First-principles data

| crystal | case | functional | remark | result |
|---|---|---|---|---|
| GaN (P63mc) at a doping level of 1.2×10²¹ cm⁻³ (2.78% substitution of Ga by Ca) | periodic array of neutral dopants, at the undoped r2SCAN lattice, no spin-orbit coupling | HSE06 on r²SCAN geometries | not checked against measurements | shift of the conduction band edge on doping (aligned at the host's cores) 0.076 eV; spectral weight kept by the conduction band edge 97 %; share of the conduction band edge on Ca 0.2 %; spin splitting of the conduction band edge (minority minus majority) 0.013 eV |
| a-Si₂N₂O with coverages of 1.7 nm⁻² for NH₂, 3.4 nm⁻² for OH and 3.4 nm⁻² for NH | etch step (*N)(*O)2Si(NH2) + H2O(g) → (*N)(*O)2Si(OH) + NH3(g) (H2O replacing NH2), at the Si that starts bonded to O at 1.63, O at 1.64, N at 1.71 and N at 1.72 Å, whose 1.71 Å bond breaks, 1.18 nm² cell | r²SCAN+rVV10 | its edge-sharing tetrahedra may be unusually reactive; one patch of a glass that a learned potential made; one site of one small amorphous model; the surface is metastable, as it has a lower form | highest occupied level of the slab (after the step, with any gaseous product gone, relative to vacuum) -6.00 eV; lowest unoccupied level of the slab (after the step, with any gaseous product gone, relative to vacuum) -1.53 eV; change in the cell's outward dipole (after the step, with any gaseous product gone, from the surface before the step) -0.26 e Å |
| α-cristobalite SiO2(101) with 4.9 single silanols per nm² | Sb atom (in C5H14OSbSiTe; bonded to O and Te, and to O of the surface) of the adsorbed product of the step O-Sb(OEt)2* + Te(SiMe3)2 → O-Sb(OEt)(Te(SiMe3))* + SiMe3(OEt) (earlier: Sb(OEt)3 binds at O-H and loses OEt as EtOH), coverage 0.61 per nm² | HSE06 ΔSCF on r²SCAN+rVV10 geometries | not checked against measurements; the product may have lower forms; less sure, as electrons probably drifted into a level that the hole pulls down | core-level Sb 3d5/2 binding-energy shift (relative to Sb bonded to 3 O in gaseous Sb(OEt)3) -0.16 eV |
| fluorinated anatase-phase TiO₂(001) with 4.7 nm⁻² terminal F, after adsorbing 4.7 nm⁻² of HF | 1.28 nm² cell | r²SCAN+rVV10 | a rebuilt layer, which a real surface needn't reach; from a provisional projection | mean ICOHP of the intact back bonds to O before the modification (surface Ti bonded to 2 F of the added atoms) -4.36 eV; mean ICOHP of the intact back bonds to O after the modification (surface Ti bonded to 2 F of the added atoms) -4.50 eV |
| reaction Rh(CH2CHCHCH2)(Cp)* → Rh(CH2CHCCH2)(Cp)* + H* on Rh(211) precovered with 7.9 NH per nm² | 1.78 nm² cell | harmonic transition-state theory on r²SCAN+rVV10//rev-vdW-DF2 | the same calculation in rev-vdW-DF2 missed its lab check on clean surfaces' barriers; the slab's lower magnetic state isn't used; may be too fast, as any rise to the separated fragments isn't counted | log10 of the forward rate constant in s⁻¹ (200 °C) 10.3; log10 of the forward rate constant in s⁻¹ (300 °C) 10.6; log10 of the forward rate constant in s⁻¹ (400 °C) 10.9; log10 of the reaction probability per collision from the gas (300 °C, if the layer doesn't block it) 0.0 |
| pre-reaction complex of the gas-phase ligand exchange ScBr₃ + SiH₂I₂ → ScBr₂I + SiH₂BrI | singlet | PBE0-D3(BJ)//ωB97X-D3(BJ) | not checked against measurements | enthalpy at 298 K relative to the separated reactants -74.5 kJ/mol |
| interstitial H near the Al₂O₃/Ge(001) interface | 0.0 Å into the amorphous Al2O3 from interface 2, the lower (001) face of Ge against Al2O3, bonded to 1 O at charge +1, bonded to 1 Ge at charge -1 | r2SCAN meta-GGA | one site in one model; one charge is only metastable; its depth differs with its charge; the same calculation in HSE06 missed its lab check | transition level above valence band of Ge (+1/-1) 0.54 eV |
| amorphous In-Ga-Zn oxide (In:Ga:Zn = 1:4:1) | Ga atom (bonded to 4 O; 3.01 Å from the defect) at an O vacancy (charge +2; the missing O was bonded to 1 In and 2 Ga; nearest metals Ga at 2.6 Å, In at 2.6 Å, Ga at 2.8 Å, Ga at 3.0 Å and Ga at 3.2 Å) | LAK on r²SCAN geometries | such values missed their lab check; a learned potential made the glass | quadrupole coupling C_Q of ⁷¹Ga 25.1 MHz |
| added Pd atom in a-TiN | relaxed from the largest voids, mean over sites | r2SCAN meta-GGA | not checked against measurements; a learned potential made the glass; the glass settled further at some sites | solution energy (against bulk Pd) 0.12 eV |
| gaseous Zr(OMe)4(NCMe) | name: (acetonitrile)tetramethoxozirconium | PBE0-D3(BJ)//ωB97X-D3(BJ) | not checked against measurements | vertical ionization energy 8.39 eV; adiabatic ionization energy 7.68 eV; anion vertical detachment energy (the anion is rearranged) 2.59 eV |
| AbC AbC-stacked parallel CdCl₂-on-ZrSe₂ heterobilayer | sites lettered from the bottom, anions in capitals, strained to a common lattice | r²SCAN+rVV10 | not checked against measurements | valence band maximum relative to the vacuum above (at Γ) -5.954 eV; share of the valence band maximum on layer 1 from the bottom 100 %; share of the valence band maximum on layer 2 from the bottom 0.00 %; conduction band minimum relative to the vacuum above (at M) -5.097 eV; share of the conduction band minimum on layer 1 from the bottom 100 %; share of the conduction band minimum on layer 2 from the bottom 0.00 % |
| zircon-type ZrSiO₄ | defect pair of nitrogen replacing oxygen and nitrogen replacing oxygen, in its lowest form at each charge | HSE06 hybrid DFT | not checked against measurements | lowest principal value of the elastic dipole (positive if it expands the crystal) (charge 0) -4.3 eV; middle principal value of the elastic dipole (positive if it expands the crystal) (charge 0) 5.1 eV; highest principal value of the elastic dipole (positive if it expands the crystal) (charge 0) 9.7 eV |